According to r2SCAN, the strontium palladium tin phosphide SrPd₂SnP [I4mm, tetragonal] (+2.4% biaxial strain in the (001) plane) has a DOS within ~0.2 eV of EF of 0.389 states/eV per atom, a strain energy Es of 7.439 meV per atom and a mean in-plane normal stress in the tension-positive convention of 2.479 GPa.
At the r²SCANh level, C₄H₉NO₂Te [P1̄, triclinic] shows a theoretical energy gap of 3.54 eV.
At the PBEsol level, the Ni-Cd compound Ni₇Cd [Fm3̄m, cubic] (on the lattice of Ni7Zn) shows a mean nearest-neighbour distance of 2.466 Å and an average Cd-site bond length (12 nearest neighbors) of 2.466 Å.
At the N12 level, the Fe-Pt-Ni compound Fe₅PtNi₆ [Cmmm, orthorhombic] shows a magnetic moment per atom of 1.41 μ_B/atom.